{"formula": "S_Se + V_Se (same atomic plane) in a free-standing 2H-WSe2 ML", "xc": "r2SCAN+rVV10", "most stable charge with Fermi level in mid gap [e]": 0.00}
{"formula": "Mo-site Nb next to a Se-site O in an unsupported 2H-MoSe2 monolayer", "xc": "r2SCAN+rVV10", "most stable charge with Fermi level in mid gap [e]": -1}
{"formula": "K adatom defect on a suspended 1T-SnSe2 monolayer", "xc": "r2SCAN+rVV10", "most stable charge with Fermi level in mid gap [e]": 1}
{"formula": "F at the S site of monolayer SnS in its puckered, phosphorene-type phase (free-standing)", "xc": "dielectric-dependent range-separated hybrid r2SCAN", "most stable charge with Fermi level in mid gap [e]": 1, "highest stable charge [e]": 1, "lowest stable charge [e]": -1}
{"formula": "t-Te", "case": "Mo interstitial (Mo(i)), Δμi = 0 for all elements, relative to the elemental phases", "xc": "HSE06", "remark": "an unsure finite-size correction; a lower state may be missing; a hybrid suits this metal reservoir poorly; not checked against measurements", "most stable charge with Fermi level in mid gap [e]": 1}
{"formula": "Pb substituting for N in free-standing single-layer h-BN", "xc": "dielectric-dependent range-separated hybrid r2SCAN", "most stable charge with Fermi level in mid gap [e]": 0.00, "highest stable charge [e]": 1, "lowest stable charge [e]": -1}
{"formula": "Pt interstitial within a freestanding 2H-MoTe2 monolayer", "xc": "r2SCAN+rVV10", "most stable charge with Fermi level in mid gap [e]": 0.00}
{"formula": "Au adatom on free-standing monolayer BiOCl", "xc": "r2SCAN+rVV10", "most stable charge with Fermi level in mid gap [e]": 1}
{"formula": "Cr_W in free-standing monolayer Janus 2H-WSSe", "xc": "HSE06", "most stable charge with Fermi level in mid gap [e]": 0.00, "highest stable charge [e]": 0.00, "lowest stable charge [e]": -1}
{"formula": "an adatom of Ni on free-standing monolayer GeS (puckered)", "xc": "dielectric-dependent range-separated hybrid r2SCAN", "most stable charge with Fermi level in mid gap [e]": 0.00, "highest stable charge [e]": 1, "lowest stable charge [e]": -2}
{"formula": "WS2 (2H, freestanding monolayer, 2% biaxial compression) with Ta in place of one W atom", "xc": "dielectric-dependent range-separated hybrid r2SCAN", "most stable charge with Fermi level in mid gap [e]": -1, "highest stable charge [e]": 0.00, "lowest stable charge [e]": -1}
{"formula": "Te_S in free-standing monolayer Janus 2H-MoSSe", "xc": "dielectric-dependent range-separated hybrid r2SCAN", "most stable charge with Fermi level in mid gap [e]": 0.00, "only stable charge [e]": 0.00}
{"formula": "Si adatom defect on a suspended 1T-SnS2 monolayer", "xc": "dielectric-dependent range-separated hybrid r2SCAN", "remark": "a further charge may be stable; a charge is only barely stable", "most stable charge with Fermi level in mid gap [e]": 1, "highest stable charge [e]": 2, "lowest stable charge [e]": -2}
{"formula": "Se-substitutional Si in freestanding ML 1T-ZrSe2", "xc": "dielectric-dependent range-separated hybrid r2SCAN", "remark": "a further charge may be stable; a charge is only barely stable", "most stable charge with Fermi level in mid gap [e]": 2, "highest stable charge [e]": 2, "lowest stable charge [e]": -2}
{"formula": "Zr_S in free-standing monolayer 2H-MoS2", "xc": "r2SCAN+rVV10", "most stable charge with Fermi level in mid gap [e]": 0.00}